1. cubic AlIr (Pm-3m), iron on the aluminum site (Fe_Al): r²SCAN Bader charge on Fe 0.83 e, Fe magnetic moment 3.26 Bohr magnetons, V_rel 0.3 Å3, minimum Fe-Ir distance 2.61 Å, minimum Fe-Al distance 2.98 Å
2. trigonal tantalum hemicarbide (P-3m1), iron on the tantalum site (Fe_Ta): r²SCAN Bader charge on Fe 0.40 e, Fe magnetic moment 2.89 Bohr magnetons, V_rel -3.8 Å3, minimum Fe-C distance 2.16 Å
3. cubic trinickel silicide (Pm-3m), migration of the iron interstitial: r²SCAN QTAIM (Bader) net atomic charge of Fe at the saddle point 0.05 e, Fe magnetic moment at the saddle point 2.40 Bohr magnetons, relaxation volume ΔV_rel at the transition state 21.4 Å3, shortest Fe-Ni interatomic distance at the saddle point 2.07 Å, shortest Fe-Si interatomic distance at the saddle point 2.25 Å
4. tetragonal N5Ta4 (I4/m), iron on the tantalum site (Fe_Ta): r²SCAN Bader charge on Fe 1.26 e, Fe magnetic moment 3.38 Bohr magnetons, V_rel -0.8 Å3, minimum Fe-N distance 2.02 Å